With r²SCAN, we obtain for LuMo$_6$Se$_8$ (lutetium molybdenum selenide) [R$\bar{3}$] an average Bader charge of Lu of 1.96 e, an average Bader charge of Mo of 0.81 e and an average Bader charge of Se of -0.86 e.

Calculations on Cs3TaF8 [P63mc] with r²SCAN yield a computed bandgap energy of 4.72 eV.

With r²SCAN, we obtain for ThSn$_2$O$_6$ (thorium tin oxide) [C2/m] an effective mass of holes in the b direction of 3.1 m_e, a hole effective mass at 16° from the normal to the bc plane of 5.2 m_e and a hole effective mass at 16° from the c axis of 12 m_e.

With r²SCAN+U, we obtain for Ni$_2$FeO$_4$ (nickel iron oxide) [Fd$\bar{3}$m] an average Bader charge of Ni of 1.40 e, an average Bader charge of Fe of 1.79 e and an average Bader charge of O of -1.14 e.